DFT results

At the r2SCAN meta-GGA level, ZrAcAsO2 in Cmcm, no. 63 shows an imaginary part of the interband dielectric function at 0.5 eV of 12, an imaginary part of the interband dielectric function at 0.75 eV of 8.5, an imaginary part of the interband dielectric function at 1 eV of 5.7, an imaginary part of the interband dielectric function at 1.25 eV of 4.2, an imaginary part of the interband dielectric function at 1.5 eV of 3.4 and an imaginary part of the interband dielectric function at 2 eV of 3.7.
According to r2SCAN meta-GGA, AlZn2Ti2 in Cmmm, no. 65 has an imaginary part of the interband dielectric function at 3 eV of 11 and an imaginary part of the interband dielectric function at 5 eV of 13.